Computed values

compound & system & theory & remark & result \\
\hline
the gas-phase oxidative addition Rh(acac)(CO) + CH3OH → RhH(CH3O)(acac)(CO) & acac: acetylacetonate & PW6B95-D3(BJ)//ωB97X-D3(BJ) & the same calculation in ωB97M-V missed its lab check on transition metals' reaction enthalpies; a species has a lower, rearranged form & ΔH$_{rxn}$ at 298 K -21.6 kJ mol⁻¹ \\
gas-phase protolysis Ru(EtCp)(dmpd) + N2H4 → Ru(NH2NH)(dmpd) + EtCpH & EtCpH: 1-ethylcyclopentadiene, dmpd: 2,4-dimethylpentadienyl & ωB97M-V//ωB97X-D3(BJ) & this method missed its lab check on transition metals' reaction enthalpies & ΔH$_{rxn}$ at 298 K 196.0 kJ mol⁻¹; reaction Gibbs free energy (T = 100 °C, p = 1 bar) 184.0 kJ mol⁻¹; reaction Gibbs free energy (T = 200 °C, p = 1 bar) 180.6 kJ mol⁻¹; reaction Gibbs free energy (T = 300 °C, p = 1 bar) 177.2 kJ mol⁻¹; reaction Gibbs free energy (T = 400 °C, p = 1 bar) 173.8 kJ mol⁻¹ \\